DFT results

Calculations on the (2 1 0) surface of Be3ZnTe4 in Pmn21 with r2SCAN+rVV10 yield a surface energy of 0.49 J/m^2.
With DFT-r2SCAN, we obtain for Al8Ga8Mg7EuO32 in C2 a K0 of 195 GPa.
Calculations on Re3HfNi2O12 in Cmmm with DFT-r2SCAN yield a theoretical bandgap energy of 0.00 eV.
With DFT-HSE06, we obtain for SnZrN2 in P2/m a volume of 19.0 Å3/atom.
Calculations on Sr3As2S6 in P21/c with DFT-HSE06 yield a theoretical smallest valence-to-conduction band separation at the same k-point of 2.78 eV.
Calculations on Ni6V2O9 in R-3 with DFT-HSE06 yield a ΔHf of -1.82 eV/atom.
With PET-MAD corrected by r2SCAN+U, by classical dynamics, we obtain for ZnBaO2 in P3121 (element: O, temperature: 1200, vacancies: 2) a log₁₀ D*(O) (value or upper bound, 1200 K, 2% O vacancies, MD with a DFT-corrected MLIP) of -7.47 cm²/s, a log O-ion conductivity (or upper bound) at 1200 K with 2% O vacancies of -2.30 log₁₀ of S/cm and an Arrhenius activation energy of oxygen diffusivity with 2% of oxygen sites unoccupied from MD simulations using a DFT-corrected machine-learning potential of 0.90 eV.
With r2SCANh, we obtain for La2CuRhO6 in P21/c a theoretical bandgap energy of 0.63 eV.